{"compound": "MgAgAs-type PtTiGe", "system": "+0.75% uniaxial strain along [110]", "method": "r2SCAN", "remark": "without LO-TO splitting", "maximum zone-center phonon frequency (no LO-TO splitting) [cm-1]": 248}
{"compound": "ZnTi2", "space_group": "P-62m, hexagonal", "method": "HSEsol", "remark": "doubtful: the cell's symmetry or starting geometry may have kept it from a lower structure; without LO-TO splitting", "maximum zone-center phonon frequency (no LO-TO splitting) [cm-1]": 349}